DFT (r2SCAN) run on orthorhombic Pt4NiAl2Co3 (No. 38) finished: bulk modulus = 200 GPa
PET-OMat-S (machine-learned potential) run on (110) L21 PrAu2In surface, 5.0 Å thin film finished: surface energy = 0.77 J/m2
PET-OMAD-S (machine-learned potential) run on Ca4GeS5 (I4) finished: elastic constant C44 = 26.62 GPa, Poisson's ratio (Hill average) = 0.233, longitudinal speed of sound in a polycrystal = 5.984 km/s, transverse speed of sound in a polycrystal = 3.529 km/s, elastic Debye temperature = 415.6 K
BEEF-vdW run on monoclinic CsTlCu2Ti2Se6 (No. 6) (remark: doubtful: it includes the strain energy of another functional's geometry) finished: energy of mixing from TlCuTiSe3 and CsCuTiSe3 in the P21/m structure = 5.388 meV/atom
DFT (r2SCAN) run on Pt, (111) film, about 9 Å thick, with Ni for the outermost Pt finished: density of states within about 0.2 eV of the Fermi level = 0.789 states/eV per atom, spin polarisation near the Fermi level = -49.39 %, largest spin moment on one atom = 1.014 μB
DFT-PBEsol run on Fe7Ni2, (0001) film, about 7 Å thick ({111} on the underlying cubic axes), with Co for the outermost Fe finished: density of states within about 0.2 eV of the Fermi level = 1.030 states/eV per atom, spin polarisation near the Fermi level = -68.94 %, largest spin moment on one atom = 2.727 μB
hybrid DFT (HSE06) run on Ag12In6Sn (R-3) finished: density of states within about 0.4 eV of the Fermi level = 0.279 states/eV per atom
hybrid DFT (HSE06) run on trigonal SrRh2P2 (No. 154), point defect Ir(Rh) (site 2 of 2), 1 of 12 replaced finished: substitution energy = 0.22 eV
DFT-PBEsol run on trigonal CsScHgF6 (No. 149), neutral point defect Cs(i), simulation box of 27 atoms finished: net spin moment of the cell = 1 μB, largest spin moment on one atom = 0.191 μB
SevenNet-l3i5 (machine-learned potential) run on CoNbGe2 (P4/nmm), neutral Ge-on-Co antisite, 32-atom cell, from the pure elements finished: formation energy = 1.25 eV
DFT (r2SCAN) run on (010) orthorhombic LiCNS surface (No. 62), 9.1 Å thin film finished: electron affinity = 2.13 eV
DFT (r2SCAN) run on cubic Ta7Ag (No. 229) finished: density = 16.00 g/cm³, mean distance to the nearest neighbour = 2.850 Å, lattice constant a = 6.583 Å, mean distance from Ta to its 8 nearest neighbours = 2.850 Å, mean distance from Ag to its 8 nearest neighbours = 2.850 Å
PET-OMAD-S (machine-learned potential) run on AgGa2Al3 (C2/m) finished: shear modulus (Hill average) = 17.55 GPa, Young's modulus (Hill average) = 48.83 GPa, Poisson's ratio (Hill average) = 0.391, longitudinal speed of sound in a polycrystal = 4.221 km/s, transverse speed of sound in a polycrystal = 1.786 km/s, elastic Debye temperature = 236.1 K
DFT (r2SCAN) run on tetragonal CaBi2O6 (No. 136), neutral point defect H(i), simulation box of 36 atoms finished: largest shift of a host atom = 0.414 Å
LAK run on trigonal hafnium molybdate (HfMo2O8) (No. 164), two-dimensional structure, 1 layer thick finished: electron affinity = 5.24 eV
DFT (LDA) run on orthorhombic WMoSSe3 (No. 25), point defect Sb(S), 1 of 8 replaced (remark: doubtful) finished: net spin moment of the cell = 0.005 μB, largest spin moment on one atom = 0.000 μB